With HSE06, we obtain for K3Bi2InS6 (space group R3m) a calculated E_g of 0.7 eV.

With HSE06+D3, we obtain for Sn(BF4)2 (space group I4/m, No. 87) an E_f of -2.8 eV/atom.

With r²SCAN, we obtain for Tl2Ti2O7 (space group P21/m) a volume per atom of 12 Å^3/atom.

With r²SCAN+U, with HSE06's ε∞, we obtain for LaVO3 (space group Pnma) a maximum zone-center phonon frequency with LO-TO splitting of 708 cm-1 and a largest principal refractive index of 2.30.

With r²SCAN+rVV10, we obtain for Sb2O3Cl3 (space group R32, No. 155) a volume per atom of 19 Å^3/atom.

Calculations on a (100)-oriented surface of Mg2Ni3O8 (space group C2/m, No. 12) (treated as non-magnetic) with r²SCAN+U yield a surface energy σ of 0.9 J/m2.

Calculations on PrNdW2N6 (space group P2_1/m, No. 11) with r²SCANh (remark: 4f levels left out) yield a calculated E_g of 2.8 eV.

Calculations on the (01-11) surface of Pt2Ga2Al (space group P-3m1) with r²SCAN yield a surface energy σ of 1.1 J/m2.

Calculations on MgTa2S4 (space group Pnnm, No. 58) with r²SCAN yield a volume per atom of 18 Å^3/atom.

With the Bethe-Salpeter equation for an X-ray absorption spectrum (on r²SCAN's bands), we obtain for (NO)(SO3F) (space group P1, No. 1) a BSE absorption cross-section at the first N K-edge peak of 16.31 Mb.

Calculations on FeNiPtCu (space group Pmmm, No. 47) with r²SCAN yield a volume per atom of 13 Å^3/atom.

With r²SCAN, we obtain for TiMoRuTe (space group P4/nmm, No. 129) a volume per atom of 16 Å^3/atom.

Calculations on CaSi7As2 (space group Amm2) with r²SCAN yield a D_calc of 2.98 g/cm³, an E_coh per atom of 4.26 eV/atom and a total density of states (TDOS) at E_F of 0.14 per eV per atom.

With r²SCAN+rVV10, we obtain for a (102)-oriented surface of Be6SnTe8 (space group P-42m, No. 111) (remark: may be polar) a surface energy σ of 0.6 J/m2.

With r²SCAN, we obtain for Ba2HgF6 (space group P2_1/c, No. 14) a calculated smallest direct gap of 3.80 eV.

With r²SCAN, we obtain for the (10-11) surface of BaSnTe2 (space group R-3m) a surface energy σ of 0.3 J/m2.